DFT results

compound & space group & method & computed absorption onset relative to the band gap [eV] & optical absorption edge at 10 μm⁻¹ (direct transitions only) [eV] & α$_{dir}$(589 nm) [per μm] & theoretical maximum power conversion efficiency of a 0.5 μm thick solar cell from direct absorption [%] \\
\hline
C$_{16}$H$_{16}$Cl$_2$GaNO$_3$ & #2 & r²SCAN+rVV10 shifted to the HSE06 gap & 0.09 & 2.71 & 0.00 & 10.5 \\